Simulation summary

With RPBE//rev-vdW-DF2, we obtain for splitting of chemisorbed AlI2 into adsorbed AlI and an iodine adatom on Al-terminated Al3Ta(110) (remark: this method puts whole depositions too far uphill; the surface itself rearranges) a reaction energy (each species adsorbed separately) of 0.37 eV.
Calculations on the reaction Si-H* + Hf(MeCp)2Me(OMe) → Si-Hf(MeCp)2Me* + MeOH (Hf(MeCp)2Me(OMe) = methoxo(methyl)bis(methylcyclopentadienyl)hafnium) on Si(100)-(2×1):H with one H per dimer atom (surface cell area 1.18 nm²) with rev-vdW-DF2//r²SCAN+rVV10 (remark: not checked against measurements) yield a reaction energy (from the separated reactants to the adsorbed products) of 0.70 eV, a reaction energy (from the separated reactants to the separated products) of 0.84 eV and a desorption energy of the gaseous product of 0.14 eV.
With r²SCAN+rVV10, we obtain for one HCl molecule in OH-containing amorphous SiO2 (OH/Si molar ratio 1/6, cell composition Si36O75H6) (at the TS, bottleneck of one cell, d(center–nearest atom) = 0.51 Å in the unperturbed host, guest–host d_min = 1.60 Å for H···O) (remark: the glass is a bond-switching model; the top is approximate, as no saddle converged) a Bader charge of the molecule of -0.03 e, a bond length in the molecule of 1.316 Å, a largest displacement of an atom of the glass of 2.40 Å and a strain energy of the glass of 1.00 eV.
Calculations on (001)-oriented polar orthorhombic Hf0.5Zr0.5O2 (space group Pca2_1) between short-circuited (110)-oriented tungsten electrodes (4 cation planes thick, ordered alloy, bcc W strained to fit the film, abrupt single-domain model, polarization counted from cubic fluorite, at the interface that the polarization points away from) with r²SCAN+rVV10 (remark: not checked against measurements) yield a distance from the film's outermost cations to the electrode's first plane of 2.81 Å, a buckling of the electrode's first plane of 0.23 Å, a Bader charge of the nearer half of the electrode of 3.33 e/nm², a mean Bader charge of the film's outermost O of -1.25 e and a greatest height of the film's O beyond its outermost cations of 1.49 Å.